First-principles data

At the WC level, Sr2TiNbO6 (P4/mmm) (-3% biaxial strain in the (001) plane) shows a density of states within about 0.2 eV of the Fermi energy of 0.197 states/eV per atom.
At the PBE level, Si2 Ta1 V1 (Cmmm) (remark: doubtful) shows a density of states within about 0.2 eV of the Fermi energy of 0.593 states/eV per atom.
According to PBE, Hf3 N4 Nb1 (C2/m) (+2.4% biaxial strain in the (010) plane, other dimensions held) has a density of states within about 0.2 eV of the Fermi energy of 0.342 states/eV per atom, a strain energy per atom of 24.39 meV per atom and an average of the two in-plane principal stresses (tension taken as positive) of 13.13 GPa.
According to PBE, FeCoPt (P3m1) (on the lattice of FeCoNi) has a density of states within about 0.2 eV of the Fermi energy of 1.254 states/eV per atom, an average electron speed at the Fermi level of 3.164 10⁵ m/s, a spin polarisation near the Fermi level of 21.34 % and a highest spin magnetic moment among all atomic sites of 1.974 μ_B.
According to PBE, HfTiN (Cmmm) (+1.2% uniaxial strain along [001]) has a density of states within about 0.2 eV of the Fermi energy of 0.473 states/eV per atom, a strain energy per atom of 2.261 meV per atom and a uniaxial stress σ (positive in tension) of 4.054 GPa.
According to PBE, Pd3 Pt5 (I4/mmm) (on the lattice of Ni5Pd3) has a density of states within about 0.2 eV of the Fermi energy of 1.409 states/eV per atom.
At the LAK level, A15 Nb3Pb (remark: doubtful: the average over energy may be far from the value at the Fermi level itself, and can even change the other way) shows a density of states within about 0.2 eV of the Fermi energy of 1.229 states/eV per atom.
At the SCAN level, Cu1 Pt3 (Pmmm) (+2.4% uniaxial strain along [001], other dimensions held) shows a density of states within about 0.2 eV of the Fermi energy of 1.330 states/eV per atom and an average electron speed at the Fermi level of 2.858 10⁵ m/s.
According to r2SCAN+rVV10, Zr3Mo3GaSn (R3) (at 12 GPa) has a density of states within about 0.2 eV of the Fermi energy of 0.962 states/eV per atom.
At the revTPSS level, N2 Sn1 Zn1 (P-6m2) shows a density of states within about 0.2 eV of the Fermi energy of 0.254 states/eV per atom.
According to r2SCAN, N5 Ti3 V2 (R-3m) (at 15 GPa) (remark: doubtful) has a density of states within about 0.2 eV of the Fermi energy of 0.457 states/eV per atom.
At the PBEsol level, Hf1 N4 Zr3 (Cmmm) shows a density of states within about 0.2 eV of the Fermi energy of 0.331 states/eV per atom, a G_Hill of 161.6 GPa, a Young's modulus E in the Hill approximation of 405.1 GPa, a VRH Poisson's ratio of 0.254, a longitudinal wave velocity of the polycrystalline aggregate of 7.366 km/s and a transverse sound velocity v_t of the polycrystalline aggregate of 4.232 km/s.
According to SCAN, B2 C2 Cd3 Ge3 (P-6m2) has a density of states within about 0.2 eV of the Fermi energy of 0.321 states/eV per atom.
At the LDA level, Ga1 N2 Sb1 (P-4m2) shows a density of states within about 0.2 eV of the Fermi energy of 0.390 states/eV per atom and an average electron speed at the Fermi level of 4.185 10⁵ m/s.
At the rSCAN level, Au1 Sn2 (Fm-3m) shows a density of states within about 0.2 eV of the Fermi energy of 0.504 states/eV per atom and an average electron speed at the Fermi level of 10.20 10⁵ m/s.
At the TPSS level, WTaSe3Te (P3m1) (-2.4% uniaxial strain along [11-20], other dimensions held) shows a density of states within about 0.2 eV of the Fermi energy of 0.727 states/eV per atom.
According to PBE, Cd1 Mn3 Te4 (P-3m1) (remark: doubtful) has a density of states within about 0.2 eV of the Fermi energy of 0.188 states/eV per atom and a spin polarisation near the Fermi level of 12.05 %.
At the PBEsol level, Al1 As3 Lu2 (P-6m2) shows a density of states within about 0.2 eV of the Fermi energy of 0.182 states/eV per atom.
According to PBE, Fe1 Mn1 Ni1 Pd1 (Pmmm) (+2% uniaxial strain along [010], other dimensions held) has a density of states within about 0.2 eV of the Fermi energy of 1.041 states/eV per atom, an average electron speed at the Fermi level of 3.051 10⁵ m/s, a spin polarisation near the Fermi level of -61.29 %, a highest spin magnetic moment among all atomic sites of 3.560 μ_B, a strain energy per atom of 2.543 meV per atom and a uniaxial stress σ (positive in tension) of 3.275 GPa.
According to optB88-vdW, Hf1 Si2 Ti1 (Pmc21) (-2.4% uniaxial strain along [100]) has a density of states within about 0.2 eV of the Fermi energy of 0.303 states/eV per atom.
According to LDA, Pd2 Se1 Te1 (P-6m2) (+1% biaxial strain in the (0001) plane) has a density of states within about 0.2 eV of the Fermi energy of 0.567 states/eV per atom.
At the r2SCAN level, Cd2SeTe (P4/mmm) shows a density of states within about 0.2 eV of the Fermi energy of 0.284 states/eV per atom and an average electron speed at the Fermi level of 4.075 10⁵ m/s.
At the PW91 level, Fe2 Ni2 Pd1 Pt3 (Pmmm) shows a density of states within about 0.2 eV of the Fermi energy of 0.855 states/eV per atom, a spin polarisation near the Fermi level of -55.21 % and a highest spin magnetic moment among all atomic sites of 3.139 μ_B.
At the optB88-vdW level, Al1 Ga2 In1 Se6 (R3) (-3% uniaxial strain along [0001], other dimensions held) (remark: doubtful: the k-mesh, or the interpolation on it, may be too coarse) shows a density of states within about 0.2 eV of the Fermi energy of 0.020 states/eV per atom.